DFT results

| Formula | Space group | Case | Theory | Density of electronic states g(E) within roughly 0.4 eV on either side of the Fermi level [states/eV per atom] |
|---|---|---|---|---|
| NiCo3Si8 | Pmmm, no. 47 | neutral V_Si (next to 3 Co, 1 Ni and 6 Si), 24-atom cell | PBE | 0.347 |